DFT results

monoclinic HfTiS₄ (Pc) by PET-MAD-S 1.6 (machine-learned potential) => average volume per atom 18.6 Å³/atom
Cu5SbAsO10 (P1) by PBEsol (remark: doubtful) => formation enthalpy -0.78 eV atom⁻¹
CdI2-type HfS₂ by LDA => average volume per atom 20.5 Å³/atom
monoclinic AlNbO₄(100) (C2/m), 17.5 Å thick by HSE06 => EA 4.00 eV
tetragonal Pb₃ZrTi₂O₉ (P4mm), neutral titanium monovacancy (site 1 of 2), 30-atom simulation cell by LDA (remark: doubtful: the moment doesn't fit the electron count, so bands are partly filled on this k-mesh) => cell spin magnetic moment 1.094 μ_B, largest local spin magnetic moment μ_spin 0.597 μ_B
monoclinic Ga₄AlAs₅(010) (Cm), 8.2 Å thick by HSE06@PBE => calculated minimum direct energy gap 1.843 eV [lab value: Al0.2Ga0.8As (alloy, F-43m): band gap = 1.76 eV (film, low temperature, -400 mV bias, photocurrent onset)]
2-MnP₄ (P1̄), tin-for-phosphorus substitution (site 1 of 4), site fraction 1/24 by PBE => cell spin magnetic moment 0.920 μ_B, largest local spin magnetic moment μ_spin 0.268 μ_B
GdLaPd2Sb4 (P4mm) by PBE => net magnetization 0.86 μB per atom
Cr2GaC MAX phase (P63/mmc), (11-20) surface, 7.1 Å film by PBE (remark: doubtful: it includes the strain energy of another functional's geometry) => surface formation energy 2.55 J m⁻²
tetragonal YScN₂(110) (P4/mmm), 9.5 Å thick by WC (remark: doubtful: it includes the strain energy of another functional's geometry) => surface formation energy 1.14 J m⁻²
BN (Fmm2), under +0.75% of biaxial strain in the (010) plane by B3LYP => calculated largest eigenvalue gap in the neighborhood of the Fermi level 5.071 eV, calculated gap between the highest occupied and lowest unoccupied levels 5.071 eV [lab value: unstrained BN (phase not stated): band gap = 6.4 eV (300 K, indirect)]
tetragonal LiBr (I4/mmm), neutral hydrogen in an interstitial position, 32-atom supercell at +2% equibiaxial strain parallel to (001), Br-rich growth conditions by PBE => ΔE_f 2.54 eV
trigonal TaSiC₂(112̄0) (P3m1), 6.4 Å thick by PBE (remark: doubtful: it includes the strain energy of another functional's geometry) => surface formation energy 1.99 J m⁻²
trigonal BaGa₃Au₂ (P3̄m1) by r2SCAN => density 9.143 g/cc, mean nearest-neighbour distance 2.781 angstrom, cell parameter a 4.450 angstrom, c 7.839 angstrom, average distance d_avg from Ga to the 7 nearest atoms 2.859 angstrom, average distance d_avg from Au to the 7 nearest atoms 2.759 angstrom
matlockite-type BiOI, 2D sheet, 1 monolayer by PBE+D3(BJ) => cleavage energy 0.31 J m⁻²
YSc2N3 (C2/m) by PET-OMat-S (machine-learned potential) => average volume per atom 12.6 Å³/atom
hcp Pd(101̄0), 4.8 Å thick by BLYP => surface formation energy 0.94 J m⁻² [lab value: Pd (fcc, Fm-3m): mean surface energy = 2.1 J/m²]
orthorhombic InGaAlAs₃(100) (Imm2), 8.2 Å thick by PBEsol => surface formation energy 0.66 J m⁻²
MoSi2-type Au₂Al(001) (I4/mmm), 4.4 Å thick by PW91 => DOS within ~0.2 eV of E_F 0.363 states/eV per atom
L12-ordered Au₃Ag by PBEsol => average volume per atom 16.8 Å³/atom
4H-PbI2 (P63mc), sheet, 2 layers by r2SCAN+rVV10 => EA 3.72 eV
wurtzite AlP, tellurium-for-phosphorus substitution, dopant: Te, 12.5% by r2SCAN => calculated largest eigenvalue gap in the neighborhood of the Fermi level 1.824 eV, calculated gap between the highest occupied and lowest unoccupied levels 0.000 eV [lab value: undoped AlP (zincblende, F-43m): band gap = 2.43 eV (300 K, indirect)]
orthorhombic YRe₂SiC (Cmcm) by PET-MAD-S 1.6 (machine-learned potential) => formation enthalpy -0.57 eV atom⁻¹
HgSnN2 (P3m1) by PET-OMat-S (machine-learned potential) (remark: without LO-TO splitting) => highest-frequency Γ mode without LO–TO splitting 589 cm-1
chalcopyrite BeSnP₂(110), 5.7 Å thick by r2SCAN+D3(BJ) => ionization potential (IP) 5.50 eV
tetragonal Na₂Zn₂AsSb (P4mm), neutral zinc-on-sodium antisite (9-fold site), 24-atom simulation cell by PBEsol => mean outward displacement of first-shell atoms from the defect site -0.046 angstrom, maximum host-atom displacement Δr_max 0.127 angstrom
trigonal Pb₆S₅Se (P3̄m1) by MACE-MPA-0 (machine-learned potential) => Voigt–Reuss–Hill shear modulus 24.32 GPa, E_Hill 62.53 GPa, single-crystal elastic constant C11 79.30 GPa, single-crystal elastic constant C12 28.32 GPa, single-crystal elastic constant C13 38.32 GPa, single-crystal elastic constant C33 69.59 GPa
orthorhombic LiCl (Immm), oxygen-for-chlorine substitution, 1-in-16 doping, with +1.6% equibiaxial strain parallel to (110) by PBEsol => cell spin magnetic moment 1 μ_B, largest local spin magnetic moment μ_spin 0.724 μ_B
AlB5N6 (Cm), neutral N vacancy (site 6 of 6), 36-atom cell by rVV10 => cell spin magnetic moment 1 μ_B, largest local spin magnetic moment μ_spin 0.051 μ_B
TaGeSi (C2), (001) surface, 6.7 Å film by PBEsol => work function 4.31 eV
monoclinic GeSiO₄ (Pc) by MACE-MPA-0+D3(BJ) (machine-learned potential) => average volume per atom 15.2 Å³/atom
orthorhombic TiNbB₂(010) (Amm2), 6.5 Å thick by LDA => work function 3.74 eV